First-principles data

When the ligand transfer F* + HI → I* + HF, which hands I to a top In atom (originally bonded to 3 O and 3 F) on fluorinated bixbyite In2O3(111) with 3.4 F/nm² (1.78 nm² surface cell) is calculated with r²SCAN+rVV10, the Bader charge of the reacting In atom at the transition state is 1.92 e, the Bader charge of the reacting F atom at the transition state is -0.76 e, the Bader charge of the reacting H atom at the transition state is 0.30 e and the Bader charge of the reacting I atom at the transition state is -0.21 e.
When the reaction H2O(g) → OH* + H* (dissociative adsorption; OH goes to the In atom and H to the P atom) at the two atoms of one dimer (bare In and bare P) on clean (2×4)-reconstructed (001) surface of InP with mixed dimers (2.77 nm² surface cell) is calculated with r²SCAN+rVV10, the Bader charge of the reacting In atom at the transition state is 0.70 e, the Bader charge of the reacting P atom at the transition state is -0.77 e, the Bader charge of the reacting O atom at the transition state is -1.17 e and the Bader charge of the reacting H atom at the transition state is 0.19 e.